DFT results

| Formula | Functional | Reaction enthalpy at 298 K [kJ/mol] |
|---|---|---|
| gas-phase abstraction by NH2 from Al(CH3CH(CH3)O)(CH3)2, giving Al(CH3C(CH3)O)(CH3)2 + NH3 | r2SCAN-D4//ωB97X-D3(BJ) | -67.2 |